First-principles data

According to r²SCAN, BaLa2O4 (Pnma) has a volume of 17.9 Å³ per atom.
According to r2SCAN with HSE06 band edges, N on O's site in Li5ReO6 (C2/m) (site 4i at 0.27 0 0.73) has a zero phonon line (electron capture at charge 0) of 1.87 eV, a relaxation energy (electron capture at charge 0) of 1.21 eV, a mean phonon energy (electron capture at charge 0) of 55 meV, a lower bound on the Huang Rhys factor (electron capture at charge 0) of 22.1 and a classical barrier to nonradiative capture (electron capture at charge 0) of 0.09 eV.
At the HSE level, titanium incorporated on the tantalum sublattice in monoclinic TaMg2N3 (#12) shows a transition level above valence band (0/-1) of 0.00 eV and a transition level below conduction band (0/-1) of 2.13 eV.
According to r²SCAN, a (10-10)-oriented hexagonal SnMgNa2 surface (#194) (terminated by a half layer of Mg over Na2Sn) has a tensile surface stress averaged over directions of 0.4 N/m.